Simulation summary

## rhombohedral LaPb₂TaO₆ (space group No. 146), R3-type order, 64% pairs of dissimilar atoms
PBE results
energy relative to the R-3 order with 73% unlike pairs: 29.67 meV/atom